Computed values

We ran RPBE ΔSCF on r2SCAN+rVV10 geometries on an I atom (bonded to Si) of intact adsorbed SiH2I2 on (2×2)-O/Ru(0001) (0.25 ML, hcp hollow) (adsorbed at a surface density of 0.99 × 10¹⁴ per cm²) (remark: not checked against measurements; at best metastable, as a reacted form is lower; a charge-transfer final state, so the main line may lie higher) and found that its I 3d5/2 core-level shift (CLS) from I bound to Si in gas-phase SiH2I2 after conversion to the vacuum scale by adding the adsorbate-free surface's work function is -2.79 eV.
We ran r2SCAN ΔSCF on r2SCAN+rVV10 geometries on an I atom (bonded to Si and Ni of the surface; one of 2 alike) of reacted SiI4 (split into I2Si (on Ni and Si) and 2 × I (on Ni and Si)) on NiSi(010) (clean surface, Pnma indexing, b = shortest axis) (adsorbed at a surface density of 0.89 × 10¹⁴ per cm²) (remark: not checked against measurements; the thin slab distorts; the surface is metastable, as it has a lower form; other products may be lower) and found that its I 3d5/2 core-level shift (CLS) from I bound to Si in gas-phase SiI4 after conversion to the vacuum scale by adding the adsorbate-free surface's work function is -2.30 eV, its initial-state contribution to the I 3d5/2 core-level shift relative to I bonded to Si in gas-phase SiI4, with the work function of the adsorbate-free surface added is 0.33 eV and its electronic relaxation part of the work-function-corrected iodine 3d5/2 XPS shift vs. I attached to Si in SiI4 vapour (Φ of the adsorbate-free surface added) is -2.63 eV.
We ran HSE06 ΔSCF on r2SCAN+rVV10 geometries on an I atom (in HfI3; bonded to Hf) of the adsorbed product of the step O-H* + HfI4 → O-HfI3* + HI on hydroxyl-covered monoclinic HfO2(-111) with OH densities of 2.3 nm⁻² (terminal) and 2.3 nm⁻² (bridging) (adsorbed at a surface density of 0.76 × 10¹⁴ per cm²) (remark: not checked against measurements; the product may have lower forms) and found that its I 3d5/2 binding energy shift relative to I bonded to Hf in gas-phase HfI4 is -2.25 eV.
When an I atom (bonded to Si; accepting 2 H bonds from O; one of 2 alike) of intact adsorbed SiH2I2 on surface-hydroxylated (0001) α-Al2O3 (areal density of bridging OH = 15.3 nm⁻²) (adsorbed at a surface density of 0.73 × 10¹⁴ per cm²) is calculated with r2SCAN ΔSCF on r2SCAN+rVV10 geometries (remark: not checked against measurements), the I 3d5/2 binding energy shift relative to I bonded to Si in gas-phase SiH2I2 is -3.35 eV, the initial-state I 3d5/2 chemical shift referenced to Si-bonded I in the free SiH2I2 molecule is -2.24 eV and the electronic relaxation part of the iodine 3d5/2 XPS shift, referenced to I attached to Si in SiH2I2 vapour is -1.11 eV.
When an I atom (bonded to Hf; one of 2 alike) of intact adsorbed HfI4 on bare Si(100), with buckled dimers (p(2×2)) (coverage 0.85 per nm²) is calculated with r2SCAN ΔSCF on r2SCAN+rVV10 geometries (remark: not checked against measurements), the I 3d5/2 binding energy shift relative to I bonded to Hf in gas-phase HfI4 is -2.29 eV, the initial-state I 3d5/2 chemical shift referenced to Hf-bonded I in the free HfI4 molecule is -0.70 eV and the electronic relaxation part of the iodine 3d5/2 XPS shift, referenced to I attached to Hf in HfI4 vapour is -1.59 eV.
We ran HSE06 ΔSCF on r2SCAN+rVV10 geometries on an I atom (bonded to Si) of intact adsorbed SiH2I2 on β-Si3N4(0001) with 6.0 NH2 and 6.0 NH per nm² (coverage 0.67 per nm²) (remark: not checked against measurements) and found that its I 3d5/2 binding energy shift relative to I bonded to Si in gas-phase SiH2I2 is -2.72 eV.
When an I atom (bonded to Ti; one of 4 alike) of intact adsorbed TiI4 on α-cristobalite SiO2(101) with 4.9 Q³ silanols/nm² (adsorbed at a surface density of 0.61 × 10¹⁴ per cm²) is calculated with HSE06 ΔSCF on r2SCAN+rVV10 geometries (remark: not checked against measurements), the core-level I 3d5/2 binding-energy shift (relative to I bonded to Ti in gaseous titanium tetraiodide) is -1.04 eV.
We ran RPBE ΔSCF on r2SCAN+rVV10 geometries on an I atom (bonded to Si) of intact adsorbed SiH2I2 on p(2×1)-O/Mo(110) (0.5 ML, threefold hollow) (adsorbed at a surface density of 0.89 × 10¹⁴ per cm²) (remark: not checked against measurements; at best metastable, as a reacted form is lower) and found that its I 3d5/2 core-level shift (CLS) from I bound to Si in gas-phase SiH2I2 after conversion to the vacuum scale by adding the adsorbate-free surface's work function is -1.20 eV.
We ran PBEsol ΔSCF on r2SCAN+rVV10 geometries on an I atom (bonded to Si; accepting an H bond from O) of intact adsorbed SiH2I2 on amorphous InGaZnO4 with 6.9 OH per nm² (coverage 0.86 per nm²) (remark: not checked against measurements; one small patch, and a learned potential made the glass; the surface is metastable, as it has a lower form; at best metastable, as a reacted form is lower) and found that its I 3d5/2 binding energy shift relative to I bonded to Si in gas-phase SiH2I2 is -1.30 eV.
When an I atom (bonded to 2 Ni of the surface; one of 2 alike) of intact adsorbed SiH2I2 on clean NiAl(110) slab (adsorbed at a surface density of 1.08 × 10¹⁴ per cm²) is calculated with PBEsol ΔSCF on r2SCAN+rVV10 geometries (remark: not checked against measurements; partly dissociated, with a bond stretched by over 18%), the I 3d5/2 core-level shift (CLS) from I bound to Si in gas-phase SiH2I2 after conversion to the vacuum scale by adding the adsorbate-free surface's work function is -1.78 eV.
When an I atom (bonded to 3 Ir of the surface) of reacted HfI4 (split into HfI3 (on Ir and O) and I (on Ir)) on Ir(111), with a quarter layer of O in fcc hollows (2×2) (coverage 0.98 per nm²) is calculated with RPBE ΔSCF on r2SCAN+rVV10 geometries (remark: not checked against measurements; other products may be lower), the I 3d5/2 core-level shift (CLS) from I bound to Hf in gas-phase HfI4 after conversion to the vacuum scale by adding the adsorbate-free surface's work function is -0.94 eV.
We ran r2SCAN ΔSCF on r2SCAN+rVV10 geometries on an I atom (bonded to 3 Cu of the surface; one of 3 alike) of reacted SiI4 (split into ISi (on Cu) and 3 × I (on Cu)) on bare Cu(111) (coverage 1.14 per nm²) (remark: not checked against measurements; other products may be lower) and found that its I 3d5/2 core-level shift (CLS) from I bound to Si in gas-phase SiI4 after conversion to the vacuum scale by adding the adsorbate-free surface's work function is -2.34 eV, its initial-state contribution to the I 3d5/2 core-level shift relative to I bonded to Si in gas-phase SiI4, with the work function of the adsorbate-free surface added is 0.25 eV and its electronic relaxation part of the work-function-corrected iodine 3d5/2 XPS shift vs. I attached to Si in SiI4 vapour (Φ of the adsorbate-free surface added) is -2.59 eV.
When an I atom (bonded to 3 W of the surface) of reacted EtI (split into C2H5 (on W) and I (on W)) on bare W(110) surface (adsorbed at a surface density of 0.88 × 10¹⁴ per cm²) is calculated with r2SCAN ΔSCF on r2SCAN+rVV10 geometries (remark: not checked against measurements; other products may be lower), the core-level I 3d5/2 binding-energy shift (relative to I bonded to C in gaseous EtI, after adding the adsorbate-free surface's work function) is -1.20 eV, the initial-state part of the I 3d5/2 shift (relative to I bonded to C in gaseous EtI, after adding the adsorbate-free surface's work function) is 1.99 eV and the final-state (screening) part of the I 3d5/2 shift (relative to I bonded to C in gaseous EtI, after adding the adsorbate-free surface's work function) is -3.19 eV.